Calculated properties

* adsorbate-free Cu(111), Si atom (bonded to 3 H and N, and to 2 Cu of the surface) of intact adsorbed SiH3(NiPr2), 1.14 nm⁻² coverage: r²SCAN+rVV10 (remark: at best metastable, as a reacted form is lower) minimum bond distance r_min(Si–H) 1.49 Å, maximum Si–H bond length 1.68 Å, interatomic distance between bonded Si and N atoms 1.74 Å, minimum adsorbate–substrate bond length d(Si–Cu) 2.34 Å, max. Si-Cu bond length (adsorbate-substrate) 2.37 Å, vertical distance above the highest heavy atom of the adsorbate-free surface 2.0 Å
* adsorbate-free Mo(110), Si atom (in SiH2; bonded to 2 H, and to 4 Mo of the surface) of the adsorbed product of the step SiH3* → SiH2* + H* (earlier: SiH4 dissociates at its bond to H), 0.89 nm⁻² coverage: r²SCAN+rVV10 (remark: the product may have lower forms) minimum bond distance r_min(Si–H) 1.49 Å, maximum Si–H bond length 1.71 Å, minimum adsorbate–substrate bond length d(Si–Mo) 2.46 Å, max. Si-Mo bond length (adsorbate-substrate) 3.04 Å, vertical distance above the highest heavy atom of the adsorbate-free surface 1.9 Å
* bare NiAl(110), Si atom (in SiH3; bonded to 3 H, and to 2 Ni of the surface) of reacted SiH3Cl (split into SiH3 (on Ni) and Cl (on Al and Ni)), coverage 1.08 per nm²: r²SCAN+rVV10 (remark: other products may be lower) minimum bond distance r_min(Si–H) 1.49 Å, maximum Si–H bond length 1.67 Å, minimum adsorbate–substrate bond length d(Si–Ni) 2.26 Å, max. Si-Ni bond length (adsorbate-substrate) 2.38 Å, vertical distance above the highest heavy atom of the adsorbate-free surface 1.8 Å
* NH2- and NH-covered beta-phase Si3N4(0001) (6.0 and 6.0 per nm², respectively), Si atom (bonded to 2 H and 2 I, and to N of the surface) of intact adsorbed SiH2I2, 0.67 nm⁻² coverage: r²SCAN+rVV10 minimum bond distance r_min(Si–H) 1.47 Å, maximum Si–H bond length 1.48 Å, minimum bond distance r_min(Si–I) 2.48 Å, maximum Si–I bond length 2.70 Å, d(Si–N_surf) 1.97 Å, vertical distance above the highest heavy atom of the adsorbate-free surface 1.6 Å
* bare monoclinic ZrO2(-111), Si atom (in SiH3; bonded to 3 H, and to O of the surface) of reacted Si2H6 (split into SiH3 (on O) and SiH3 (on Zr)), coverage 0.75 per nm²: r²SCAN+rVV10 (remark: other products may be lower) minimum bond distance r_min(Si–H) 1.48 Å, maximum Si–H bond length 1.50 Å, d(Si–O_surf) 1.64 Å, vertical distance above the highest heavy atom of the adsorbate-free surface 1.5 Å
* SiO2 (amorphous, 4.1 surface OH per nm²), Si atom (in SiH2; bonded to 2 H, and to O and Si of the surface) of reacted SiH2 (inserted into a surface Si-O bond), 0.69 nm⁻² coverage: r²SCAN+rVV10 (remark: one small patch, and a learned potential made the glass; the surface is metastable, as it has a lower form; other products may be lower) minimum bond distance r_min(Si–H) 1.47 Å, maximum Si–H bond length 1.49 Å, d(Si–O_surf) 1.67 Å, adsorbate–surface Si–Si bond length 2.36 Å, vertical distance above the highest heavy atom of the adsorbate-free surface -1.3 Å
* TiN(100) (clean surface), Si atom (in H9NSi3; bonded to 4 H and N, and to N of the surface) of reacted trisilylamine (rearranged), 0.86 nm⁻² coverage: r²SCAN+rVV10 (remark: other products may be lower) minimum bond distance r_min(Si–H) 1.51 Å, maximum Si–H bond length 1.66 Å, interatomic distance between bonded Si and N atoms 1.96 Å, d(Si–N_surf) 1.89 Å, vertical distance above the highest heavy atom of the adsorbate-free surface 1.9 Å
* bare monoclinic HfO2(-111), Si atom (in SiH3; bonded to 3 H, and to O of the surface) of reacted SiH4 (split into SiH3 (on O) and H (on Hf)), coverage 0.76 per nm²: r²SCAN+rVV10 (remark: other products may be lower) minimum bond distance r_min(Si–H) 1.48 Å, maximum Si–H bond length 1.50 Å, d(Si–O_surf) 1.66 Å, vertical distance above the highest heavy atom of the adsorbate-free surface 1.6 Å
* clean NiSi(010) (Pnma setting, b the shortest axis), Si atom (bonded to 4 H, and to 2 Ni of the surface) of intact adsorbed SiH4, 0.89 nm⁻² coverage: r²SCAN+rVV10 (remark: the thin slab distorts; the surface is metastable, as it has a lower form; at best metastable, as a reacted form is lower) minimum bond distance r_min(Si–H) 1.48 Å, maximum Si–H bond length 1.68 Å, minimum adsorbate–substrate bond length d(Si–Ni) 2.32 Å, max. Si-Ni bond length (adsorbate-substrate) 2.36 Å, vertical distance above the highest heavy atom of the adsorbate-free surface 2.1 Å
* clean amorphous InGaZnO4 surface, Si atom (bonded to 3 H and N; Si-N 1.74 Å) of intact adsorbed trisilylamine, 0.86 nm⁻² coverage: r²SCAN+rVV10 (remark: one small patch, and a learned potential made the glass; at best metastable, as a reacted form is lower) minimum bond distance r_min(Si–H) 1.48 Å, maximum Si–H bond length 1.51 Å, vertical distance above the highest heavy atom of the adsorbate-free surface 1.2 Å
* CoSi2(111) (bare, Si-Co-Si termination), Si atom (in SiH3; bonded to 3 H, and to Co of the surface) of reacted SiH4 (split into SiH3 (on Co) and H (on Co and Si)), 0.91 nm⁻² coverage: r²SCAN+rVV10 (remark: other products may be lower) minimum bond distance r_min(Si–H) 1.49 Å, maximum Si–H bond length 1.50 Å, d(Si–Co_surf) 2.36 Å, vertical distance above the highest heavy atom of the adsorbate-free surface 1.9 Å
* adsorbate-free Co(0001), Si atom (in H5NSi3; bonded to 2 H and N, and to 3 Co of the surface; one of 2 alike) of reacted trisilylamine (split into H8NSi3 (on Co) and H (on Co)), 1.19 nm⁻² coverage: r²SCAN+rVV10 (remark: other products may be lower) minimum bond distance r_min(Si–H) 1.48 Å, maximum Si–H bond length 1.60 Å, interatomic distance between bonded Si and N atoms 1.78 Å, minimum adsorbate–substrate bond length d(Si–Co) 2.27 Å, max. Si-Co bond length (adsorbate-substrate) 2.51 Å, vertical distance above the highest heavy atom of the adsorbate-free surface 1.9 Å
* MgO(100) (clean surface), Si atom (in H9NSi3; bonded to 4 H and N, and to O of the surface) of reacted trisilylamine (rearranged), 0.71 nm⁻² coverage: r²SCAN+rVV10 (remark: other products may be lower) minimum bond distance r_min(Si–H) 1.51 Å, maximum Si–H bond length 1.61 Å, interatomic distance between bonded Si and N atoms 1.97 Å, d(Si–O_surf) 1.93 Å, vertical distance above the highest heavy atom of the adsorbate-free surface 2.0 Å
* O(2×2)/Ru(0001) surface with hcp-site O at 1/4 ML coverage, Si atom (bonded to 3 H and Cl) of intact adsorbed SiH3Cl, 0.99 nm⁻² coverage: r²SCAN+rVV10 (remark: at best metastable, as a reacted form is lower) minimum bond distance r_min(Si–H) 1.47 Å, maximum Si–H bond length 1.48 Å, interatomic distance between bonded Si and Cl atoms 2.11 Å, vertical distance above the highest heavy atom of the adsorbate-free surface 2.4 Å
* Al2O3(0001) (α phase, clean surface), Si atom (in H8NSi3; bonded to 3 H and N; one of 2 alike) of reacted trisilylamine (split into H8NSi3 (on Al and O) and H (on Al)), 0.73 nm⁻² coverage: r²SCAN+rVV10 (remark: other products may be lower) minimum bond distance r_min(Si–H) 1.47 Å, maximum Si–H bond length 1.48 Å, interatomic distance between bonded Si and N atoms 1.77 Å, vertical distance above the highest heavy atom of the adsorbate-free surface 2.9 Å
* bare cubic TaN(100), distorted, Si atom (bonded to 4 H, and to N of the surface) of intact adsorbed SiH4, coverage 0.65 per nm²: r²SCAN+rVV10 (remark: the thin slab distorts; the surface is metastable, as it has a lower form; at best metastable, as a reacted form is lower) minimum bond distance r_min(Si–H) 1.50 Å, maximum Si–H bond length 1.70 Å, d(Si–N_surf) 1.74 Å, vertical distance above the highest heavy atom of the adsorbate-free surface 1.2 Å